| compound | system | theory | result |
|---|---|---|---|
| the second transition state in the aqueous oxidation of the In-As bond of In(OH)2(H2O)-AsH2 (a cluster model of InAs) by H2O2 with H3O⁺ | 3 further explicit waters, etchant at 1 mol/L, its parts already together, multistep oxidation; at this point: 2 H transfers | ωB97M-V/SMD//B3LYP-D4 | Wiberg bond index of the In–As bond to the leaving group 0.65; IAO partial charge of the central In 1.46 e; IAO-derived partial atomic charge on the As being displaced 0.81 e |
| second reaction intermediate (IM2) in the aqueous-phase In–As scission of the InAs model cluster InCl2(H2O)-AsH2 by H3PO4 | 3 further explicit waters, etchant at 1 mol/L, a path on which the metal first binds the new group; at this point: with the bond whole and a new group other than water on the metal | ωB97M-V/SMD//B3LYP-D4 | Wiberg bond index of the In–As bond to the leaving group 0.55; IAO partial charge of the central In 1.19 e; IAO-derived partial atomic charge on the As being displaced 0.32 e |
| third transition state (TS3) in the mechanism by which HF breaks the In–As bond of In(OH)2(H2O)-AsH2 (a cluster representing InAs) in water | 3 further explicit waters, etchant at 1 mol/L, a path on which the metal first binds the new group; at this point: In-As breaks | ωB97M-V/SMD//B3LYP-D4 | Wiberg bond index of the In–As bond to the leaving group 0.12; IAO partial charge of the central In 1.64 e; IAO-derived partial atomic charge on the As being displaced 0.15 e |
| InCl2(H2O)–AsH2 in an aqueous environment | reactant state, dash marks the bond to be attacked | ωB97M-V/SMD//B3LYP-D4 | Wiberg bond index of the In–As bond to the leaving group 0.97; IAO partial charge of the central In 1.06 e; IAO-derived partial atomic charge on the As being displaced -0.10 e; energy of the highest occupied molecular orbital -9.009 eV; energy of the lowest unoccupied molecular orbital (which may be diffuse) 0.092 eV |
| second TS in the aqueous In-As bond-breaking reaction between HCl and the In(OH)2(H2O)-AsH2 cluster model of InAs | 3 further explicit waters, etchant at 1 mol/L, its parts already together, a path on which the metal first binds the new group; at this point: H transfer | ωB97M-V/SMD//B3LYP-D4 | Wiberg bond index of the In–As bond to the leaving group 0.74; IAO partial charge of the central In 1.28 e; IAO-derived partial atomic charge on the As being displaced 0.09 e |
| the second transition state in the aqueous cleavage of the In-As bond of In(OH)2(H2O)-AsH2 (a cluster model of InAs) by acetic acid | 3 further explicit waters, etchant at 1 mol/L, a path on which the metal first binds the new group; at this point: In-O forms and H transfer | ωB97M-V/SMD//B3LYP-D4 | Wiberg bond index of the In–As bond to the leaving group 0.76; IAO partial charge of the central In 1.37 e; IAO-derived partial atomic charge on the As being displaced 0.10 e; forming-bond In–O Wiberg index 0.15 |